[DFT-r2SCAN] ScVF6 (space group Fm-3m), neutral scandium interstitial, 32-atom supercell (remark: doubtful: the run may have ended in a false, metastable or unconverged electronic or spin state): N(E) within ~0.4 eV of E_F = 0.478 states/eV per atom, spin polarization near the Fermi level = 99.85 %
[HSE12s] BaTiAs2O8 (space group P-3): median energy of optical excitations = 10.72 eV
[DFT (LDA)] ordered PtSe1.5Te0.5 (space group P21/m), atomically thin sheet, 3 layers thick: WF = 5.13 eV
[r²SCAN+SOC] TiV5Sn2 (space group P-4m2): N(E) within ~0.4 eV of E_F = 1.295 states/eV per atom
[DFT-r2SCAN] Mg4SnSe2STe2 (space group Pm): onset of the high-absorption region (α ≥ 10/μm) = 2.248 eV, reflectance at 589 nm = 34.21 %, refractive index n (λ = 589 nm) = 3.807, optical constant k at λ = 589 nm = 0.197, refractive index n (λ = 193 nm) = 1.974, optical constant k at λ = 193 nm = 2.200
[DFT-r2SCAN] Ti4VAl2C3 (space group R-3m), B substituting for C (next to 3 Ti and 3 V), 1 in 12: substitution energy E_sub = 1.06 eV
[DFT-r2SCAN] Ra2ZnTeO6 (space group Fm-3m), Ga substituting for Zn, 1 in 4 (remark: doubtful): total magnetization of the cell = 0.406 μB, maximum local spin moment = 0.048 μB
[DFT (LDA)] KAuCl2 (space group C2/m): calculated E_g = 3.40 eV
[DFT-PBEsol] RhNiCuGa, thin (110)-oriented layer, roughly 8 Å in thickness, outermost Cu sites occupied by Mn (remark: doubtful): N(E) within ~0.2 eV of E_F = 0.544 states/eV per atom, spin polarization near the Fermi level = -16.20 %
[SOGGA11] Ca2Bi2O7 (space group Imma): E_form = -1.38 eV atom⁻¹
[SG4] ordered InP0.2As0.2Sb0.6 (space group Imm2), neutral indium vacancy defect (site 3 of 5), relative to the pure elements, supercell of 30 atoms (remark: doubtful: it includes the strain energy of another functional's geometry): formation energy = 2.24 eV
[DFT-PBEsol] InAl4P5 (space group I-4), (100) surface, 13.1 Å film (remark: doubtful: the cell isn't fully relaxed): valence band maximum below the vacuum level = 5.11 eV